{"compound": "monoclinic Ni4Pt", "space_group": "C2/m", "system": "(100)-oriented surface, 3.6 Å thick", "method": "GGA-PBEsol", "mean NN distance [Å]": 2.395, "distance between the top and bottom atomic planes of the slab [Å]": 2.528, "minimum atomic pair distance r_min [Å]": 2.364}
{"compound": "rock-salt lead(II) selenide", "system": "(001)-oriented surface, 15.5 Å thick", "method": "WC", "conduction band minimum below the vacuum level [eV]": 3.9, "measured": "PbSe (Fm-3m): electron affinity 4.2 eV"}
{"compound": "Pt2Mo-type Ni2V", "system": "(001)-oriented surface, 7.5 Å thick", "method": "GGA-PBEsol", "density of electronic states g(E) within roughly 0.2 eV on either side of the Fermi level [states/eV per atom]": 1.427}
{"compound": "SiC", "space_group": "P-6m2", "system": "neutral O interstitial, 36-atom cell", "method": "DFT-LDA", "remark": "doubtful: the moment doesn't fit the electron count, so bands are partly filled on this k-mesh", "net spin magnetisation per cell [Bohr magnetons]": 0.698, "maximum site-projected spin moment [Bohr magnetons]": 0.211}